| formula | symmetry | case | method | computed band gap [eV] |
|---|---|---|---|---|
| Rb2CdF2Cl2 | I4/mmm | (100) surface, 4.6 Å film | hybrid DFT (HSE06) | 5.47 |